Ti3MoAl2 (Cmmm) (-3% biaxial strain in the (100) plane) was studied in r2SCAN, where its electronic DOS in a window of about ±0.4 eV centered on the Fermi energy equals 0.579 states/eV per atom, its E(ε) − E(0) equals 30.29 meV per atom and its direction-averaged in-plane stress σ<sub>ip</sub> (positive for tension) equals -10.23 GPa. Within r2SCAN, ordered Mg<sub>0.5</sub>Hg<sub>0.5</sub>S<sub>0.25</sub>Se<sub>0.75</sub> (R3m) (uniaxial strain ε = -1.5% along [1-100]) is found to have a volume per atom of 26.8 Å3/atom. Ag<sub>5</sub>Al (Cmmm) was studied in MS-B86bl (remark: doubtful: it includes the strain energy of another functional's geometry), where its ΔE<sub>f</sub> equals -0.08 eV/atom. Within r2SCAN, FeSb<sub>2</sub>O<sub>6</sub> (P-31m) is found to have a B<sub>0</sub> of 133 GPa. Mg<sub>2</sub>As<sub>2</sub>O<sub>7</sub> (P-1) was studied in HSE06, where its calculated band gap E<sub>g</sub> equals 5.04 eV. Rb2CdSnTe4 (I-42m) was studied in PET-OMAD-S (machine-learned potential), where its elastic modulus C<sub>44</sub> equals 8.03 GPa, its Voigt-Reuss-Hill Poisson ratio ν<sub>VRH</sub> equals 0.238, its longitudinal acoustic velocity (polycrystalline average) equals 2.297 km/s, its shear sound speed (polycrystalline) equals 1.346 km/s and its elastic Debye temperature θ<sub>D</sub> equals 135.6 K. Within LDA, TlGaSeTe (P-6m2) is found to have a volume per atom of 28.2 Å3/atom. BiInO<sub>3</sub> (Pnma) was studied in GAM, where its ΔE<sub>f</sub> equals -1.24 eV/atom. Within PBEsol, BaLaCuS<sub>2</sub>Se (Cmcm) ((100) plane strained biaxially by +3%) is found to have a volume per atom of 26.8 Å3/atom. LiCu2TaSeS3 (Imm2) was studied in HSE06, where its energy relative to the Cm ordering equals 1.497 meV per atom. Mn<sub>4</sub>Co<sub>3</sub>Fe (P4/mmm) was studied in PET-OMat-S (machine-learned potential), where its lowest zone-centre optic mode frequency (negative when imaginary) equals 106.9 cm-1. Pb3CdSe4 (P4/mmm) (-1% biaxial strain in the (100) plane) was studied in r2SCAN, where its volume per atom equals 27.7 Å3/atom. AgInSeTe (R3m) ((0001) plane strained biaxially by +1.2%) was studied in HSE06, where its electronic DOS in a window of about ±0.2 eV centered on the Fermi energy equals 0.170 states/eV per atom. GeSi13 (Cm) (at 0.5 GPa) was studied in r2SCAN (remark: doubtful), where its CBM effective mass equals 0.26 m0. NaLuCo<sub>4</sub>O<sub>8</sub> (F-43m) was studied in CHGNet 0.3.0 (machine-learned potential), where its B<sub>0</sub> equals 123 GPa. Within EV93, V3Co2 (P4/mmm) (on the lattice of V3Ru2) is found to have a net magnetization of 0.68 Bohr magnetons per atom.